{"compound": "Ti2Fe2Ir2SnAl", "space_group": "P-4m2", "method": "HISS", "magnetic moment [μB per atom]": 0.12}
{"compound": "rutile VO2", "space_group": "P42/mnm, tetragonal", "system": "strained +2.25% in shear between [110] and [001]", "method": "HSE06", "magnetic moment [μB per atom]": 0.33}
{"compound": "Pd3Fe", "space_group": "Pmmn, orthorhombic", "system": "AFM ↑↓↑↓", "method": "SOGGA", "magnetic moment [μB per atom]": 0.00, "experimental value": "Pd3Fe (Cu3Au type, Pm-3m): saturation moment per atom 1.1 μB (polycrystal, atomically ordered, extrapolated to 0 K, magnetisation)"}
{"compound": "NiCrF6", "space_group": "R-3, rhombohedral", "method": "r²SCAN0", "magnetic moment [μB per atom]": 0.00}
{"compound": "CrSbF6", "space_group": "R-3, rhombohedral", "system": "at the lattice parameters of MoSbF6", "method": "PBEsol+U", "magnetic moment [μB per atom]": 0.38}
{"compound": "wolframite-type NiMoO4", "space_group": "P2/c", "system": "spins parallel", "method": "TASK", "magnetic moment [μB per atom]": 0.33}
{"compound": "PtMo2VTe8", "space_group": "P2/m, monoclinic", "method": "optB88-vdW", "magnetic moment [μB per atom]": 0.13}
{"compound": "VSn2SSe5", "space_group": "P3m1, trigonal", "method": "LDA", "magnetic moment [μB per atom]": 0.12}
{"compound": "Cu4Ti3", "space_group": "I4/mmm, tetragonal", "method": "PBEsol", "magnetic moment [μB per atom]": 0.05}
{"compound": "Fe3As", "space_group": "Pm-3n, cubic", "method": "HSE06", "magnetic moment [μB per atom]": 2.26}
{"compound": "Fe9Al8In4", "space_group": "P1", "system": "+1.5% biaxial strain in the (100) plane", "method": "PBEsol", "magnetic moment [μB per atom]": 0.76}
{"compound": "cubic CaRuO3", "space_group": "Pm-3m", "method": "r²SCAN+rVV10", "magnetic moment [μB per atom]": 0.41}
{"compound": "NiGeF4", "space_group": "C2/c, monoclinic", "method": "PBE0", "magnetic moment [μB per atom]": 0.33}
{"compound": "Pb4CuMnSc2", "space_group": "Amm2, orthorhombic", "method": "r²SCAN", "magnetic moment [μB per atom]": 0.42}
{"compound": "Ni3Pt2Fe", "space_group": "Pmmm, orthorhombic", "system": "at p = 4 GPa", "method": "TM", "magnetic moment [μB per atom]": 0.94}
{"compound": "Al2PtCo", "space_group": "P21, monoclinic", "method": "mBEEF", "magnetic moment [μB per atom]": 0.26}